Simulation summary

monoclinic (P21/c) HfO₂ with Se on 3.12% of the anion sites, unstrained Hf₃₂O₆₂Se₂ supercell by DFT (LDA) (remark: not checked against measurements) → short lattice constant of the pseudocubic cell 5.075 Å, intermediate-length cell edge in the pseudocubic setting 5.177 Å, largest of the three pseudocubic cell lengths 5.210 Å
O-deficient, Sr-doped monoclinic Hf₀.₅Zr₀.₅O₂ (P21/c), 6.25% of cation sites holding Sr and 3.12% of O sites empty for charge neutrality, film constrained in plane to the (001) net of the polar phase, biaxially strained by +2%, own lowest-energy orientation, alloy modeled by one Hf₁₅Zr₁₅Sr₂O₆₂ SQS by DFT (LDA) (remark: not checked against measurements) → short lattice constant of the pseudocubic cell 5.102 Å, intermediate-length cell edge in the pseudocubic setting 5.113 Å, largest of the three pseudocubic cell lengths 5.324 Å
tetragonal (P42/nmc) Hf0.5Zr0.5O2 with Se on 6.25% of the anion sites, stress-free, one quasi-random Hf16Zr16O60Se4 cell by DFT-PBEsol (remark: not checked against measurements; the tetragonal cell is distorted, and is tetragonal only on average) → short lattice constant of the pseudocubic cell 5.139 Å, intermediate-length cell edge in the pseudocubic setting 5.182 Å, largest of the three pseudocubic cell lengths 5.346 Å
antipolar orthorhombic (Pbca) Hf₀.₅Zr₀.₅O₂ co-doped with 3.12 cat.% Sc and 3.12 cat.% P, fully relaxed, single Hf₁₅Zr₁₅ScPO₆₄ SQS by DFT (LDA) (remark: not checked against measurements) → short lattice constant of the pseudocubic cell 4.963 Å, intermediate-length cell edge in the pseudocubic setting 5.029 Å, largest of the three pseudocubic cell lengths 5.201 Å
polar orthorhombic (Pca21) ZrO₂ with Al on 12.5% of the cation sites and compensating vacancies on 3.12% of the O sites, film constrained in plane to the (111) net of the polar phase, biaxially strained by 0%, own lowest-energy orientation, alloy modeled by one Zr₂₈Al₄O₆₂ SQS by DFT-r2SCAN (remark: not checked against measurements; the best-oriented polar phase is strongly distorted) → short lattice constant of the pseudocubic cell 5.012 Å, intermediate-length cell edge in the pseudocubic setting 5.096 Å, largest of the three pseudocubic cell lengths 5.271 Å
antipolar orthorhombic (Pbca) HfO₂ co-doped with 6.25 cat.% Ca and 6.25 cat.% W, fully relaxed, single Hf₂₈Ca₂W₂O₆₄ SQS by DFT-r2SCAN (remark: not checked against measurements) → short lattice constant of the pseudocubic cell 5.016 Å, intermediate-length cell edge in the pseudocubic setting 5.075 Å, largest of the three pseudocubic cell lengths 5.229 Å
aluminum- and fluorine-doped Hf₀.₅Zr₀.₅O₂ in the nonpolar Pbcn o-phase (6.25% of cation sites and 3.12% of anion sites, respectively), fully relaxed, single Hf₁₅Zr₁₅Al₂O₆₂F₂ SQS by DFT-r2SCAN (remark: not checked against measurements) → short lattice constant of the pseudocubic cell 4.922 Å, intermediate-length cell edge in the pseudocubic setting 5.195 Å, largest of the three pseudocubic cell lengths 5.694 Å
O-deficient, La-doped monoclinic HfO₂ (P21/c), 6.25% of cation sites holding La and 1.56% of O sites empty for charge neutrality, film constrained in plane to the (001) net of the polar phase, biaxially strained by 0%, own lowest-energy orientation, alloy modeled by one Hf₃₀La₂O₆₃ SQS by DFT-r2SCAN (remark: not checked against measurements) → short lattice constant of the pseudocubic cell 5.057 Å, intermediate-length cell edge in the pseudocubic setting 5.281 Å, largest of the three pseudocubic cell lengths 5.296 Å
monoclinic (P21/c) Hf0.5Zr0.5O2 with Pr on 18.8% of the cation sites and compensating vacancies on 4.69% of the O sites, stress-free, one quasi-random Hf13Zr13Pr6O61 cell by DFT-HSE06 (remark: not checked against measurements; the monoclinic phase is strongly distorted) → short lattice constant of the pseudocubic cell 5.244 Å, intermediate-length cell edge in the pseudocubic setting 5.262 Å, largest of the three pseudocubic cell lengths 5.396 Å
Nd-doped antipolar orthorhombic Pbca ZrO₂ with 6.25% Nd on the cation sites and 1.56% charge-compensating O vacancies on the O sites, film constrained in plane to the (111) net of the polar phase, biaxially strained by -2%, own lowest-energy orientation, alloy modeled by one Zr₃₀Nd₂O₆₃ SQS by r2SCAN+rVV10 (remark: not checked against measurements) → short lattice constant of the pseudocubic cell 5.022 Å, intermediate-length cell edge in the pseudocubic setting 5.081 Å, largest of the three pseudocubic cell lengths 5.247 Å
Mg-doped antipolar orthorhombic Pbca Hf₀.₅Zr₀.₅O₂ with 6.25% Mg on the cation sites and 3.12% charge-compensating O vacancies on the O sites, film constrained in plane to the (111) net of the polar phase, biaxially strained by 0%, own lowest-energy orientation, alloy modeled by one Hf₁₅Zr₁₅Mg₂O₆₂ SQS by r2SCAN+rVV10 (remark: not checked against measurements) → short lattice constant of the pseudocubic cell 5.014 Å, intermediate-length cell edge in the pseudocubic setting 5.087 Å, largest of the three pseudocubic cell lengths 5.217 Å
tetragonal (P42/nmc) ZrO2 with Y on 6.25% of the cation sites and H on 3.12% of the anion sites, stress-free, one quasi-random Zr30Y2O62H2 cell by DFT-r2SCAN (remark: not checked against measurements) → short lattice constant of the pseudocubic cell 5.104 Å, intermediate-length cell edge in the pseudocubic setting 5.108 Å, largest of the three pseudocubic cell lengths 5.224 Å